Calculated properties

At the r2SCAN meta-GGA level, a neutral N interstitial in TiWAl6 (space group C2/m) (24-atom cell) shows an average DOS within approximately ±0.4 eV of the Fermi level of 0.303 states/eV per atom.

According to GGA-PBEsol, the (11-20) facet of HgZn4Se2Te3 (space group R3m, no. 160) (6.3 Å film) has an ionization energy of 5.30 eV.

According to r2SCAN meta-GGA, a silicon atom occupying a lead lattice site in lead dioxide (space group Pnma, no. 62) (1 in 8) has a substitution energy E_sub of -4.23 eV.

According to PBE0, a gallium atom occupying an iron lattice site (site 1 of 2) in Cs7Fe4F15 (space group P21/c, no. 14) (1 in 8) has a calculated HOMO-LUMO gap of 1.030 eV, a cell spin magnetic moment of 27 μ_B and a largest local magnetic moment (spin contribution) of 3.622 μ_B.